Simulation summary

## α-cristobalite SiO2(101) with 4.9 single silanols per nm², band of the umbrella of CH3 bonded to O (2 modes per cell) at the reacting site after the step O-Hf(OMe)3* + H2S → O-Hf(OMe)2(SH)* + MeOH (earlier: Hf(OMe)4 monomer binds at O-H and loses OMe as MeOH), 1.6 nm² cell
GGA-PBEsol results
remark: not checked against measurements; the product may have lower forms
infrared intensity (per cell, field normal to the surface): 0.3 km/mol